{"compound": "bare TiN(100)", "system": "reaction Mo(cht)(CO)3 → C10H7MoO3* + H* (by C-H scission, on the surface's metal atoms; Mo(cht)(CO)3 = tricarbonyl(cycloheptatriene)molybdenum) at a full inhibitor layer of pyridine (bound by pyridine → C5H4N* + ½ H2; 4.5 per nm²), less one molecule per cell,, 1.78 nm² cell", "method": "rev-vdW-DF2//r²SCAN+rVV10", "remark": "not checked against measurements; its electronic state is in doubt", "activation energy E_a referenced to the adsorbed state [eV]": 2.54}
{"compound": "bare W(110) surface", "system": "reaction C4H12NSi* → CH3* + C3H9NSi* at a full inhibitor layer of bis(dimethylamino)dimethylsilane (bound by SiMe2(NMe2)2 → SiC4H12N* + C2H6N*; 1.3 per nm²), 1.48 nm² surface unit cell", "method": "RPBE//r²SCAN+rVV10", "remark": "r2SCAN+rVV10 missed its lab check on layers' densities and losses", "E_a [eV]": 0.79}
{"compound": "unpassivated a-HfO₂ slab without adsorbates", "system": "reaction Hf(OtBu)4 → Hf(OtBu)3* + OtBu* (Hf(OtBu)4 = tetrakis(tert-butoxo)hafnium), 1.19 nm² surface unit cell", "method": "rev-vdW-DF2//r²SCAN+rVV10", "remark": "r2SCAN+rVV10 missed its lab check on barriers; crowded by its periodic images; one patch of a glass that a learned potential made", "activation energy E_a referenced to the adsorbed state [eV]": 0.44, "E_TS relative to the separated reactants [eV]": -2.54}
{"compound": "amorphous SiO₂ bearing 4.1 fluorine atoms per square nanometer", "system": "reaction F* + MoOCl4 → MoOFCl4* (bound by one of its O in the place of that F), 1.45 nm² surface unit cell", "method": "ωB97M-V//r²SCAN+rVV10", "remark": "r2SCAN+rVV10 missed its lab check on barriers; one patch of a glass that a learned potential made; the slab has a lower form", "activation energy E_a referenced to the adsorbed state [eV]": 1.74, "E_TS relative to the separated reactants [eV]": 0.97}